F2 N1 Na1 O4 S2 in P2_1/c by DFT (r2SCAN) -> computed band gap 6.52 eV
Cd1 Co1 F6 Tl2 in R-3m by r2SCAN+U -> magnetic moment 0.00 μB per atom
Zn3AsI3 in Pm by r2SCAN+rVV10 -> field gradient Vzz (As) 2.25 ×10²¹ V/m², field gradient's asymmetry (As) 0.75, quadrupole coupling size (As) 16.9 MHz, highest NQR line (As) 9.23 MHz
Am1 Ba2 Co1 Cu2 O7 in Pmm2 by r2SCAN+U -> states at the Fermi level 0.12 per eV per atom
Ba1 In6 in P4/nbm by DFT (r2SCAN) -> reflectance (450 nm) 67 %, reflectance (550 nm) 64 %, reflectance (633 nm) 63 %, reflectance (650 nm) 63 %
Nb1 O12 Sc6 in R-3 by hybrid DFT (HSE06) -> computed gap of one spin 5.30 eV
K2 Mg1 Te2 in Ibam by DFT (r2SCAN) -> r2SCAN gap without the coupling 3.04 eV
VWMo2 in Fm-3m by DFT (r2SCAN) -> plasma frequency 7.40 eV, rms Fermi velocity 8.42 ×10⁵ m/s, resistivity times mean free path 7.92 ×10⁻¹⁶ Ω m²
Ni6 Sb1 Te2 in I4mm by DFT (r2SCAN) -> width of hyperbolic range 0.00 eV, mean interband ε2 from 800 to 2500 nm 43
Cu1 O8 Sr1 W2 in P-1 by r2SCAN shifted to the HSE06 gap -> refractive index at long wavelengths 2.00, electronic permittivity 4.01, refractive index at 589 nm 2.05, birefringence at long wavelengths 0.195, birefringence at 589 nm 0.226, Abbe number 26
La8 Mg1 in I4/mmm by DFT (r2SCAN) -> interband ε2 (0.5 eV) 141, interband ε2 (0.75 eV) 89, interband ε2 (1 eV) 58, interband ε2 (1.25 eV) 40, interband ε2 (1.5 eV) 33, interband ε2 (2 eV) 21
Eu2 Ni1 O5 Ra1 in Immm by r2SCAN+U -> largest spin moment within a sphere 5.98 μB
Ni1 Pt1 Se4 in P2/m by r2SCAN+rVV10 -> shear modulus 30.0 GPa, Young's modulus 76.3 GPa, Poisson ratio 0.27, density 8.10 g/cm³, hydrostatic bulk modulus 40.7 GPa, universal anisotropy index 4.2
K1 Te2 Zr1 in R3m by r2SCAN+rVV10 -> volume 31.0 Å³ per atom
C1 Pd1 Ru1 Sc2 in P4/mmm by hybrid DFT (HSE06) -> computed band gap 0.00 eV
Ga1 Ir5 Sc2 Si2 in P4/mbm by DFT (r2SCAN) -> interband ε2 (3 eV) 15, interband ε2 (5 eV) 12